compound & symmetry & system & functional & remark & result \\
\hline
RbLiCuAs & P2_1/m & biaxial ε_∥ = +2%, (001) plane & r2SCAN meta-GGA & - & mean electron effective mass 0.34 electron masses \\
MgHg3S2Se2 & R3m & - & SevenNet-l3i5 (machine-learned potential) & - & lowest optical phonon at the zone centre (negative if imaginary) 21.49 cm⁻¹ \\
AgLiCdSiS4 & I-4 & - & GAM & - & mean electron effective mass 0.29 electron masses \\
Ac2OH4 & R-3m & - & SevenNet-0 (machine-learned potential) & without LO-TO splitting & highest zone-center phonon frequency 1253 cm⁻¹ \\
RhIn3 & P4_2/mnm & - & DFT (PBEsol) & - & volume 21.6 Å³ per atom \\
Mo3GaC2 & P6_3/mmc & - & r2SCAN meta-GGA & - & density 8.504 g/cm³; mean distance to the nearest neighbour 2.225 Å; lattice constant a 3.075 Å; lattice constant c 18.20 Å; mean distance from the Mo site to its first shell of neighbours 2.144 Å \\
Mn2IrCo2PdGa2 & P-4m2 & +2.4% biaxial strain in the (001) plane & r2SCAN meta-GGA & - & net magnetic moment 1.21 μB per atom \\
NiAgPd2Al2 & P3m1 & - & MACE-MPA-0 (machine-learned potential) & without LO-TO splitting & highest zone-center phonon frequency 280 cm⁻¹ \\